Simulation summary

Within PET-OMat-S (machine-learned potential), tetragonal MnCoPd₃Ni₃ (P4mm, #99) (-1% uniaxial strain along [001]) is found to have a mean atomic volume of 13 Å3/atom.
rhombohedral Hf₅CN₄ (R-3m, #166) (+2% uniaxial strain along [0001]) was studied in PBEsol, where its mean atomic volume equals 12 Å3/atom.
Within LDA, CuAu-ordered In₀.₅Ga₀.₅Sb is found to have a mean atomic volume of 31 Å3/atom.
Within GFN1-xTB (tight binding), hexagonal ordered Ge₀.₇₅Si₀.₂₅ (P-6m2, #187) is found to have a mean atomic volume of 24 Å3/atom.